palladium boride Pd5B [P2_1/c]; RPBE (remark: on (010)); double-layer capacitance (RPBE): 15.3 μF/cm²; DFT-RPBE potential of zero charge (pzc): 0.13 V
Rh3Te4 [C2/m]; RPBE (remark: on (20−1)); double-layer capacitance (RPBE): 12.8 μF/cm²; DFT-RPBE potential of zero charge (pzc): -0.21 V
intermetallic Pd6Ag5Sn [P2/m]; RPBE (remark: on (001)); double-layer capacitance (RPBE): 16.1 μF/cm²; DFT-RPBE potential of zero charge (pzc): -0.26 V
intermetallic Pd5AgSn3 [P6_3/mcm]; RPBE (remark: on (10−10)); double-layer capacitance (RPBE): 16.1 μF/cm²; DFT-RPBE potential of zero charge (pzc): -0.19 V
Sn4SbSe7 [Cm]; RPBE (remark: on (001)); double-layer capacitance (RPBE): 11.5 μF/cm²; DFT-RPBE potential of zero charge (pzc): -0.18 V
Chevrel-phase Mo3Te4; RPBE (remark: on (10−11)); double-layer capacitance (RPBE): 15.4 μF/cm²; DFT-RPBE potential of zero charge (pzc): 0.00 V
AuGa [Pnma]; RPBE (remark: on (011)); double-layer capacitance (RPBE): 16.5 μF/cm²; DFT-RPBE potential of zero charge (pzc): -0.55 V
intermetallic Rh3Pd2 [R-3m]; RPBE (remark: on (0001)); double-layer capacitance (RPBE): 14.9 μF/cm²; DFT-RPBE potential of zero charge (pzc): 0.19 V
palladium boride Pd7B3 [P6_3mc]; RPBE (remark: on (10−10)); double-layer capacitance (RPBE): 17.3 μF/cm²; DFT-RPBE potential of zero charge (pzc): -0.21 V
CoCdIn2 [P42/mnm]; RPBE (remark: on (111)); double-layer capacitance (RPBE): 19.7 μF/cm²; DFT-RPBE potential of zero charge (pzc): -0.82 V
palladium sulfide Pd4S [P-42_1c]; RPBE (remark: on (112)); double-layer capacitance (RPBE): 14.3 μF/cm²; DFT-RPBE potential of zero charge (pzc): 0.18 V
yuanjiangite (AuSn); RPBE (remark: on (10−10)); double-layer capacitance (RPBE): 18.5 μF/cm²; DFT-RPBE potential of zero charge (pzc): -0.62 V
Fe3Sn4 [C2/m]; RPBE (remark: on (20−1)); double-layer capacitance (RPBE): 16.4 μF/cm²; DFT-RPBE potential of zero charge (pzc): -0.65 V
indium telluride In3Te2 [R-3m]; RPBE (remark: on (01−15)); double-layer capacitance (RPBE): 14.3 μF/cm²; DFT-RPBE potential of zero charge (pzc): -0.52 V
cadmium bismuth antimonide CdBiSb [P1]; RPBE (remark: on (010)); double-layer capacitance (RPBE): 15.5 μF/cm²; DFT-RPBE potential of zero charge (pzc): -0.83 V